Computed values

Within an independent-particle absorption spectrum (r2SCAN, shifted to HSE06's gap), Ga$_6$Se$_5$S$_4$ (#59) is found to have a calculated height of the onset of absorption above the band gap of 0.49 eV, a birefringence at 589 nm of 0.082 and a refractive index at 589 nm of 2.58.

(As2)(S6)2(As4O6)2 (R-3m) (gap: HSE06, wavelength: 589, thickness: 500) was studied in an independent-particle absorption spectrum (r2SCAN, shifted to HSE06's gap), where its calculated height of the onset of absorption above the band gap equals 0.61 eV, its refractive index at 589 nm equals 2.19 and its birefringence at 589 nm equals 0.009.

Within an independent-particle absorption spectrum (r2SCAN+rVV10, shifted to HSE06's gap), Ga$_5$As$_5$H$_5$IBr$_4$ (#8) is found to have a calculated height of the onset of absorption above the band gap of 0.33 eV, a birefringence at 589 nm of 0.577 and a refractive index at 589 nm of 2.69.

Within an independent-particle absorption spectrum (r2SCAN+rVV10, shifted to HSE06's gap), cristobalite-like GeSe2 (I-42d) (gap: HSE06, wavelength: 589, thickness: 500) is found to have a calculated height of the onset of absorption above the band gap of 0.47 eV, a refractive index at 589 nm of 2.94 and a birefringence at 589 nm of 0.048. When GeSe2 (phase not stated) is measured, the refractive index is 2.83 (at 589 nm, middle principal value).

Within an independent-particle absorption spectrum (r2SCAN+rVV10, shifted to HSE06's gap), InKSe (#31) (gap: HSE06, wavelength: 589, thickness: 500) is found to have a calculated height of the onset of absorption above the band gap of 0.08 eV, a refractive index at 589 nm of 3.17 and a birefringence at 589 nm of 0.384.

ordered MgTe$_{0.5}$S$_{0.5}$ (#194) was studied in an independent-particle absorption spectrum (r2SCAN+rVV10, shifted to HSE06's gap), where its calculated height of the onset of absorption above the band gap equals 1.63 eV, its birefringence at 589 nm equals 0.010 and its refractive index at 589 nm equals 2.71.

Within an independent-particle absorption spectrum (r2SCAN+rVV10, shifted to G0W0's gap), GaLiAs$_4$ (#14) (gap: G0W0, wavelength: 589, thickness: 30) is found to have a calculated height of the onset of absorption above the band gap of 0.42 eV, a refractive index at 589 nm of 3.58 and a birefringence at 589 nm of 0.171.

Zn$_2$Ge$_3$Te$_5$ (#160) was studied in an independent-particle absorption spectrum (r2SCAN, shifted to HSE06's gap), where its calculated height of the onset of absorption above the band gap equals 0.13 eV, its birefringence at 589 nm equals 0.724 and its refractive index at 589 nm equals 5.69.

Within an independent-particle absorption spectrum (r2SCAN, shifted to HSE06's gap), Hg2TaNbO6 (P3) is found to have a calculated height of the onset of absorption above the band gap of 0.36 eV, a birefringence at 589 nm of 0.292 and a refractive index at 589 nm of 2.23.

Cu3PO4 (P-3m1) was studied in an independent-particle absorption spectrum (r2SCAN, shifted to HSE06's gap), where its calculated height of the onset of absorption above the band gap equals 0.55 eV, its birefringence at 589 nm equals 0.031 and its refractive index at 589 nm equals 2.31.

Within an independent-particle absorption spectrum (r2SCAN, shifted to HSE06+D3's gap), MgGa2S4 (R-3m) is found to have a calculated height of the onset of absorption above the band gap of 0.82 eV.

La3BeTiTe3S4 (P63) was studied in an independent-particle absorption spectrum (r2SCAN, shifted to HSE06's gap), where its calculated height of the onset of absorption above the band gap equals 0.04 eV, its birefringence at 589 nm equals 0.473 and its refractive index at 589 nm equals 3.20.